Compound, System, Functional, Remark, Potential energy (relative to the slab at rest and the projectile far away) [eV]
"Si(100)-(2×1), with one Br on each dimer atom", "one impact of a neutral 75 eV Ar atom, incident along the normal, aimed at a point 0.1 Å from the highest Si atom, on a line that passes 0.77 Å from Br 2.1 Å above the top and 0.10 Å from Si at the top, slab at 0 K, at the moment of the greatest force on the projectile", r2SCAN+rVV10 on r2SCAN geometries, "not checked against measurements; one trajectory, not a mean", 34.97
reconstructed bare β-Si3N4(0001), "one impact of a neutral 25 eV H atom, incidence along the surface normal, lateral distance 1.78 Å to the N atom 0.8 Å below the top and 0.46 Å to the Si atom 1.9 Å below the top, slab temperature 0 K, at peak projectile force", PBEsol on r2SCAN geometries, "not checked against measurements; one trajectory, not a mean", 16.39
m-HfO2(-111) fluorinated to 18.3 F atoms/nm², "one impact of a neutral 25 eV Ar atom, incident at 55° from the normal, on a line that passes 1.61 Å from F 1.2 Å above the top and 1.79 Å from F 0.3 Å above the top, slab at 0 K, at the moment of the greatest force on the projectile", RPBE on r2SCAN geometries, "not checked against measurements; one trajectory, not a mean", 10.44